Calculated properties

Ge(111), with one H on each top Ge atom, etch step (*Ge)GeHF2 → *GeF + GeHF(g) (GeHF leaving), 1.25 nm² cell | HSE06-D3(BJ)//r2SCAN+rVV10 (remark: r2SCAN+rVV10 missed its lab check on desorption) | reaction energy (to the separated products) 2.06 eV
Y-doped polar orthorhombic Hf₀.₂₅Zr₀.₇₅O₂ (Pca2₁) with Y on 6.25% of cation sites and charge-compensating vacancies on 1.56% of O sites, fully relaxed, one Zr₂₃Hf₇Y₂O₆₃ special quasirandom structure (SQS), single-domain, x_1 along the long axis and x_3 along P, with P referenced to fluorite | r2SCAN+rVV10 (remark: not checked against measurements) | elastic constant C44 84 GPa | elastic constant C55 80 GPa | elastic constant C66 115 GPa
the reaction SiH3N(C(CH3)(NCH(CH3)2))(CH(CH3)2)* → SiH2N(C(CH3)(NCH(CH3)2))(CH(CH3)2)* + H* on Co(0001) | rev-vdW-DF2 (remark: this method missed its lab check; the path may rise further; it probably has a faster way to split; only an estimate, as no saddle converged; further bonds break past the saddle) | energy of the transition state relative to the gas-phase reactant -0.39 eV
hydroxylated (101) surface of α-cristobalite SiO₂, 4.9 OH nm⁻², all single silanols, reaction O-Co(iPr-amd)* + NH3 → O-Co(NH2)* + HiPr-amd (co-reactant's ligand exchange; following O-H* + Co(iPr-amd)2 → O-Co(iPr-amd)* + HiPr-amd; the grafted Co is bonded to one O and one OH of the surface; iPr-amd = N,N'-diisopropylacetamidinato), 1.63 nm² supercell | transition-state theory on ωB97M-V//r2SCAN+rVV10 (remark: r2SCAN+rVV10 missed its lab check on barriers; a barrierless path may exist; the products lie above the transition state; the reference surface isn't in its lowest form; the reference surface relaxed to a lower form) | log10 of the rate constant of crossing the barrier in s⁻¹ (from the adsorbed state, 400 °C) 7.6
single Ti adatom on a bare TiO₂ anatase (101) slab | DFT-PBEsol (remark: the same calculation in r2SCAN+rVV10 missed its lab check on metal adatoms; the adatom is metastable, as it's lower once it enters or rearranges the surface) | adsorption energy from the free atom (negative if bound) -6.334 eV
TiRu in Pm3̄m, No. 221, Ti-site Cd (Cd_Ti) | DFT-r2SCAN | Bader charge of Cd 0.05 e | magnetic moment of Cd 0 μB | relaxation volume 3.4 Å³ | shortest Cd-Ru distance 2.74 Å | shortest Cd-Ti distance 3.02 Å
V_O near the orthorhombic Hf₀.₅Zr₀.₅O₂(100)/amorphous Al₂O₃ interface, a-Al₂O₃ side, 1.9 Å from interface 2, site with 3 Al nearest neighbors | DFT-r2SCAN (remark: one site in one model; shallow levels aren't counted; a lower structure may be missing) | stable charge with the Fermi level at the VBM of orthorhombic Hf0.5Zr0.5O2 2 e | stable charge with the Fermi level at the CBM of orthorhombic Hf0.5Zr0.5O2 0.00 e
RuSi in Pm-3m, He trapped at a vacancy of Ru | DFT-r2SCAN (remark: not checked against measurements) | log10 of the vacancies per host atom needed to trap half of the He (100 °C) -58.0 | log10 of the vacancies per host atom needed to trap half of the He (400 °C) -31.9 | log10 of the vacancies per host atom needed to trap half of the He (800 °C) -19.8
Mo-site-doped 2H-MoSe₂ (P63/mmc) with an atomic ratio Sn/(Mo + Sn) of 4.17% (6.7×10²⁰ cm⁻³), bulk layered compound, periodic impurities in the neutral charge state, lattice vectors from r2SCAN+rVV10 before doping, SOC off | LAK on r2SCAN+rVV10 geometries (remark: not checked against measurements; the valence band edge is ill-defined) | theoretical mean energy of the minority-spin impurity band in the gap (above the valence band edge) 0.28 eV | theoretical bottom of the minority-spin impurity band in the gap (above the valence band edge) 0.01 eV | theoretical top of the minority-spin impurity band in the gap (above the valence band edge) 0.45 eV | filling of the minority-spin impurity band in the gap 33 % | share on Sn of the minority-spin impurity band in the gap 2 % | share on Sn's neighbors of the minority-spin impurity band in the gap 6 %
alpha-Al₂O₃ in R3̄c, No. 167, La–La defect pair (La_Al–La_Al), charge +1, spin 1/2, about C1 symmetry, nucleus: O with 4 Al at 1.84 to 1.99 Å, 2.57 Å from the atom with the most spin | PBEsol on HSE06 geometries | isotropic ¹⁷O hyperfine coupling a -2.36 MHz | axial ¹⁷O hyperfine coupling b (A∥ = a + 2b) -5.91 MHz | quadrupole coupling eQVzz/h of ¹⁷O 2.06 MHz | net spin on the atom (in its Voronoi cell) 0.035 electrons
Ta₄N₃ in I4/mmm, No. 139, Cᵢ migration, on the way C takes a site of N and pushes that atom out, at the highest saddle for diffusion in three dimensions, C next to 4 Ta, host N displaced off the lattice sites | DFT-r2SCAN (remark: rough, from a coarse k-mesh) | relaxation volume 9.3 Å³
amorphous In-Ga-O with In:Ga = 1:2, H that isn't a hydroxyl's at an O vacancy holding one H (charge 0; with one electron trapped on metals) | HSE06 on r2SCAN geometries (remark: not checked against measurements; a learned potential made the glass; such forms are almost never the stable ones; some sites may ionize in a larger cell; some sites have a separate and much higher structure than the next lower charge's) | isotropic ¹H hyperfine coupling (mean over 22 sites) 45 MHz | isotropic ¹H hyperfine coupling (lowest of 22 sites) 3.0 MHz | isotropic ¹H hyperfine coupling (highest of 22 sites) 162 MHz | scatter (1σ) of the isotropic ¹H hyperfine coupling (over 22 sites) 50 MHz | isotropic ¹H hyperfine coupling (mean over the 7 sites where it's bonded to 2 Ga) 16 MHz | isotropic ¹H hyperfine coupling (mean over the 3 sites where it's bonded to 2 In) 75 MHz
wurtzite AlN in P63mc, Zn on Al's site next to a vacancy of Al, net spin 3 μB at charge +1 and 2 μB at charge 0 | DD-r2SCAN (remark: the same atoms are lower as another defect; the spin is unsure; may be a broken-symmetry spin state; such values missed their lab check) | emission width at 0 K (electron capture at charge +1) 0.51 eV
Pt segregant at the Ti-terminated Cu(111)/TiN(111) coincidence interface, solute coverage 1 atom per 0.66 nm², 4:3 coincidence cell, 30° rotation, TiN strained -2.4% and -2.4% | DFT-r2SCAN (remark: not checked against measurements; an idealized interface, with no sites tried inside the TiN; the conductor would break within itself first) | free-surface segregation energy from a substitutional site in bulk Cu (negative if bound) (solute on the TiN fracture surface) -0.49 eV
clean TiC(100) surface, ordered monolayer of the thiol C18H38S (R-SH → RS* + ½ H2, R = octadecyl), grafting density 4.29 molecules/nm², 2 per simulation cell | BEEF-vdW on rev-vdW-DF2 geometries (remark: not checked against measurements) | reaction energy per molecule (from the uncoated surface and the gas, negative if favourable) -1.28 eV | work function of the uncoated surface 4.64 eV
SiH₃OC(CH₃)(CHC(CH₃)(O))* → SiH₂OC(CH₃)(CHC(CH₃)(O))* + H* on Ir(100) | RPBE//rev-vdW-DF2 (remark: it probably has a faster way to split; the saddle is mainly another motion than the bond's breaking) | energy of the transition state relative to the gas-phase reactant 0.10 eV
m-HfO₂, Ca–Nb defect pair (Ca_Hf–Nb_Hf), charge -2, spin 1/2, about C1 symmetry, nucleus: Nb with 7 O at 1.95 to 2.27 Å, part of the defect and with the most spin | DD-PBE0 on HSE06 geometries | net spin on the atom (in its Voronoi cell) 0.752 electrons
the reaction SiH3CH3* → SiH2CH3* + H* on Si-terminated CoSi2(111) precovered with 2.7 Me-amd per nm², 1.49 nm² cell, Me-amd: N,N'-dimethylacetamidinate | harmonic transition-state theory on optB88-vdW//rev-vdW-DF2 (remark: the same calculation in rev-vdW-DF2 missed its lab check on clean surfaces' barriers; an adsorbed state may be short-lived; the layer rearranges into a lower form than its reference; the layer has a lower arrangement that the search missed; counts from the reactant's rearranged layer; the top may be too high, as its layer is in a higher form than the reactant's) | log10 of the backward rate constant in s⁻¹ (300 °C, per site at unit coverages) -2.9
HfC in Fm3̄m, No. 225, Pd interstitial (Pdᵢ) | PBEsol on r2SCAN geometries (remark: not checked against measurements; it pushes an atom of C off its site) | solution energy (against bulk Pd) 6.78 eV
reaction W(CH₃)₆* → W(CH₂)(CH₃)₅* + H* on Si-terminated tetragonal WSi₂(112) precovered with 4.8 CH₃ per nm², supercell area of 1.24 nm² | rev-vdW-DF2 (remark: a lower path, on which other bonds change too, may exist) | C-H distance in the transition state (breaking bond) 2.23 Å | magnitude of the transition state's imaginary frequency (rigid slab) 408 cm-1 | net Bader charge on the adsorbate in the transition state -0.71 e | zero-point correction to the forward barrier -0.19 eV
amorphous Ga-Zn-O with Ga:Zn = 1:2, O atom (neighbours Ga at 1.80 Å (which has 4 O), Zn at 1.91 Å (4 O), Zn at 1.92 Å (4 O)), pristine structure from quench run 5, 1 eV line broadening, absolute energy scale set by the measured peak of ZnO | LAK with a full core hole on r2SCAN geometries (remark: such values missed their lab check; a learned potential made the glass) | onset of the O K-edge absorption (where the cross-section reaches 0.25 Mb) 532.13 eV | centroid of the O K-edge absorption (over 528 to 548 eV) 539.05 eV | peak energy of the O K-edge absorption (1st of 2 peaks) 533.7 eV | peak energy of the O K-edge absorption (2nd of 2 peaks) 537.9 eV
Ni(CO)₃* → Ni(CO)₂* + CO* on Al-terminated NiAl(100) | rev-vdW-DF2 (remark: this method missed its lab check) | activation barrier from the adsorbed reactant 0.01 eV
NiSi₂ in Fm3̄m, No. 225, Feᵢ migration | PBEsol on r2SCAN geometries (remark: not checked against measurements) | migration barrier (in all three dimensions) 3.71 eV | solution energy at the highest saddle (against bulk Fe) 3.51 eV | energy of the true interstitial above the lowest form, where it takes a host atom's site 0.36 eV | migration barrier as a true interstitial, never resting on a host atom's site 4.03 eV
wurtzite AlN with Mg on 25% of the cation sites and Zr on 25% of the cation sites, with the dopants filling adjacent basal planes in turn, stress-free, Al24Mg12Zr12N48 cell, uniform polarization reversal through the layered hexagonal structure | r2SCAN+rVV10 (remark: this method missed its lab check; real films switch at far lower fields) | intrinsic coercive field from the path's steepest slope (forward) 11.3 MV/cm | intrinsic coercive field from the path's steepest slope (backward) 11.3 MV/cm